DFT results

WCoSi in Amm2, +1.6% uniaxial strain along [010], other dimensions held
functional: rSCAN
density of states within about 0.4 eV of the Fermi level: 0.566 states/eV per atom

TiSnS<sub>3</sub>Se in P3m1, under biaxial strain of +1.6% in the (0001) plane
functional: HSE06
remark: doubtful: the step to a band edge, which was taken from another method's bands, may not hold here
computed smallest direct gap: 0.974 eV

goethite (HFeO<sub>2</sub>) in Pnma, +3% (010) biaxial strain, out-of-plane dimension fixed
functional: PBE
largest spin moment on one atom: 3.700 μB
mean in-plane stress, positive in tension: 4.833 GPa
measured: unstrained HFeO2 (α (goethite), Pnma): ordered moment = 4 μB (for Fe)

strontium hafnium titanium oxide Sr<sub>2</sub>HfTiO<sub>6</sub> in I4/m
functional: LDA
remark: doubtful
electron effective mass: 0.75 m_e

scandium indium nitride Sc<sub>5</sub>In<sub>2</sub>N<sub>7</sub> in I4/mmm, under biaxial strain of -2% in the (110) plane
functional: PBE
computed band gap: 0.19 eV

BaSrTi2O6 in I4mm
functional: MACE-MPA-0 (machine-learned potential)
energy relative to the Pmm2 order: 6.693 meV/atom

V<sub>2</sub>Al intermetallic in P4<sub>2</sub>/mnm, under biaxial strain of -2.4% in the (001) plane
functional: PBE
volume: 13.6 Å³/atom

InGa2Al3Sb6 in P31m, -3.6% uniaxial strain along [0001]
functional: PBE
mean transverse strain: 0.735 %